When chlorine incorporated on the selenium sublattice (ClSe) (site 2 of 3) in ordered GaTe0.25Se0.75 (space group #156) (site fraction 1/12) is calculated with RPBE+D3 (remark: doubtful), the total spin magnetic moment of the cell is 0.111 Bohr magnetons and the max. atomic spin moment ms is 0.007 Bohr magnetons.
When a (001) surface slab of AgCuSn (approximately 13 Å thick) is calculated with DFT-PBEsol, the lattice constant a is 3.977 Å, the avg. NN distance rNN is 2.692 Å and the separation of the outermost nuclei along the surface normal is 11.21 Å.